Computed values

rhombohedral BTe in R-3m (at 300 K) was studied in r2SCAN+rVV10, where its intragrain lattice thermal conductivity along a for a grain size of 100 nm equals 30 W m⁻¹ K⁻¹, its lattice thermal conductivity κL of an individual 100 nm crystallite along the b axis equals 30 W m⁻¹ K⁻¹ and its c-axis lattice thermal conductivity of a single 100 nm grain equals 0.82 W m⁻¹ K⁻¹.

Within r2SCAN+rVV10, rhombohedral CdGaSbSe in R3m is found to have a formation energy of -0.45 eV per atom.

2H-YCuO2 was studied in r²SCAN, where its slope of the VB edge energy vs. temperature at T = 300 K in a fixed cell equals 0.23 meV/K, its zero-point renormalization of the valence band maximum at fixed lattice parameters equals 172 meV and its valence band edge shift at 300 K (fixed lattice) equals 218 meV.

Within r2SCAN+rVV10, orthorhombic Cd4Te3S in Pmn21 is found to have an rms atomic displacement of cadmium per Cartesian direction at 0 K of 0.049 Å, an rms atomic displacement of tellurium per Cartesian direction at 0 K of 0.043 Å and an rms atomic displacement of sulfur per Cartesian direction at 0 K of 0.054 Å.